r2SCAN predicts that Cr₂CuPd₆ [Fmmm] has a Cr 3d partial density of states at the Fermi level per eV per Cr atom of 1.15, a Pd 4d partial density of states at the Fermi level per eV per Pd atom of 0.59 and a Cu 3d partial density of states at the Fermi level per eV per Cu atom of 0.22.